First-principles data

Compound, Symmetry, Case, Theory, Remark, Result
Cu2 O5 Sr2, #55, +2.4% strain applied along the [100] axis, LDA, -, density of states within about 0.4 eV of the Fermi level 0.618 states/eV per atom
C9 Si2 Sn1, #115, -, EV93, -, density of states within about 0.4 eV of the Fermi level 0.047 states/eV per atom
Al2 Co1 Cu6 Pt3, #8, -, HSE06, -, density of states within about 0.4 eV of the Fermi level 0.234 states/eV per atom; spin polarisation near the Fermi level 1.49 %; largest spin moment on one atom 2.099 μB
Ga1 In1 Mo2 O8, #44, external pressure of 2.5 GPa, r2SCAN, -, density of states within about 0.4 eV of the Fermi level 0.236 states/eV per atom; spin polarisation near the Fermi level 79.55 %; largest spin moment on one atom 1.228 μB
Cr1 Hf3 N6 Ta2, #156, -, SOGGA, -, density of states within about 0.4 eV of the Fermi level 0.350 states/eV per atom; spin polarisation near the Fermi level 20.37 %; largest spin moment on one atom 2.000 μB
Ga1 Pd8 Ru2, #12, -, PBEsol, -, density of states within about 0.4 eV of the Fermi level 1.113 states/eV per atom
Ge1 Ni1 Si1, #62, constrained to the GeRuSi lattice, PBEsol, -, density of states within about 0.4 eV of the Fermi level 0.423 states/eV per atom
Fe1 Si5, #140, "under biaxial strain of -3% in the (001) plane, other dimensions fixed", MS-PBEl, -, "density of states within about 0.4 eV of the Fermi level 0.448 states/eV per atom; energy relative to the unstrained cell 28.92 meV/atom; mean in-plane stress, positive in tension -12.84 GPa"
Ni2 S1 Se3, #8, -, BEEF-vdW, -, density of states within about 0.4 eV of the Fermi level 0.483 states/eV per atom
Cd1 Ge1 O6 Te1, #162, under biaxial strain of -1% in the (0001) plane, r2SCAN+D3(BJ), -, "density of states within about 0.4 eV of the Fermi level 0.542 states/eV per atom; energy relative to the unstrained cell 3.045 meV/atom; mean in-plane stress, positive in tension -3.709 GPa"
Nb1 O12 Y6, #148, -, LDA, -, density of states within about 0.4 eV of the Fermi level 0.582 states/eV per atom
LaZn2Si2N, P4/mmm, -, r2SCAN, -, density of states within about 0.4 eV of the Fermi level 0.400 states/eV per atom
Al7 Co1 Mo1 W2, #8, -, vdW-DF2, -, density of states within about 0.4 eV of the Fermi level 0.601 states/eV per atom
Bi3 Cr1 S2 Se6, #12, -, rev-vdW-DF2, doubtful: it relaxed to a cell whose proportions differ from the given one's by over 8%, density of states within about 0.4 eV of the Fermi level 0.595 states/eV per atom; spin polarisation near the Fermi level 12.96 %; largest spin moment on one atom 2.132 μB
Ga1 Gd2 Ge1 Ni8, #71, -, PBEsol, -, density of states within about 0.4 eV of the Fermi level 0.650 states/eV per atom; spin polarisation near the Fermi level 1.69 %; largest spin moment on one atom 6.952 μB
Se3 Si1 Yb4, #47, -, SG4, -, density of states within about 0.4 eV of the Fermi level 0.552 states/eV per atom
Ag2Cu2O3, I41/amd, -, PBEsol+SOC, doubtful, density of states within about 0.4 eV of the Fermi level 0.431 states/eV per atom; largest spin moment on one atom 0.145 μB
Cr1 Ir9 V2, #123, -, HSE12, -, density of states within about 0.4 eV of the Fermi level 0.422 states/eV per atom; spin polarisation near the Fermi level 33.88 %; largest spin moment on one atom 3.124 μB
Mn5Al6, Immm, -, PBEsol, -, density of states within about 0.4 eV of the Fermi level 0.737 states/eV per atom; spin polarisation near the Fermi level -42.44 %; shear modulus (Hill average) 52.50 GPa; Young's modulus (Hill average) 138.4 GPa; largest spin moment on one atom 2.308 μB; Poisson's ratio (Hill average) 0.318
F2 Pd1, #205, -, LAK, -, density of states within about 0.4 eV of the Fermi level 0.748 states/eV per atom
Ni2In, Pnma, +1% uniaxial strain along [001], AM05, -, density of states within about 0.4 eV of the Fermi level 0.819 states/eV per atom
TaNb2Ni2Al7, Cm, -, optB88-vdW, -, density of states within about 0.4 eV of the Fermi level 0.610 states/eV per atom
W3Hf2Ta3C8, P2/m, on the lattice of Cr3Hf2Ta3C8, vdW-DF2, -, density of states within about 0.4 eV of the Fermi level 0.289 states/eV per atom
Co2 Ni2 Pt1 Si10, #160, external pressure of 3 GPa, r2SCAN+rVV10, -, density of states within about 0.4 eV of the Fermi level 0.195 states/eV per atom
Cu2 Sn1 Te3, #8, Imm2 atomic arrangement, EV93, -, density of states within about 0.4 eV of the Fermi level 0.182 states/eV per atom
Co2Si3, P-4c2, -, PBEsol, -, density of states within about 0.4 eV of the Fermi level 0.637 states/eV per atom
Ni1 Pd3 Sb6 Sn2, #148, under biaxial strain of +1% in the (10-10) plane, vdW-DF-C09, -, density of states within about 0.4 eV of the Fermi level 0.433 states/eV per atom
Al2 B2 In3 N7, #107, external pressure of 3 GPa, PBEsol, -, density of states within about 0.4 eV of the Fermi level 0.115 states/eV per atom
Au2 Nb3 V1, #1, -, MS-B86bl, -, density of states within about 0.4 eV of the Fermi level 0.710 states/eV per atom
Fe3 Pt1 Zr8, #21, under +3.6% shear between [001] and [010], PBEsol, -, density of states within about 0.4 eV of the Fermi level 1.139 states/eV per atom; energy relative to the unstrained cell 1.007 meV/atom; shear stress 0.471 GPa
Fe1 Ga1 Mn1 V1, #215, -, PBEsol, -, density of states within about 0.4 eV of the Fermi level 0.716 states/eV per atom; spin polarisation near the Fermi level -53.92 %; largest spin moment on one atom 0.971 μB
Nb1 S1 Se1, #164, "P-3m1-type order, 38% pairs of dissimilar atoms", MS0, -, density of states within about 0.4 eV of the Fermi level 0.524 states/eV per atom